{"formula": "Ti8PdZn3", "sg": "P4/mmm", "xc": "r2SCAN", "formation enthalpy [eV/atom]": -0.25}
{"formula": "WPd₂Pt", "sg": "No. 99", "xc": "r2SCAN", "plasma frequency ω_p [eV]": 6.44, "Fermi-surface rms average of v_F [×10⁵ m/s]": 5.60, "λ × ρ_0 [×10⁻¹⁶ Ω m²]": 7.20, "smallest principal plasma frequency [eV]": 5.14, "maximum plasma energy ħω_p [eV]": 7.00, "resistivity scaling figure of merit ρλ for the best axis [×10⁻¹⁶ Ω m²]": 6.26}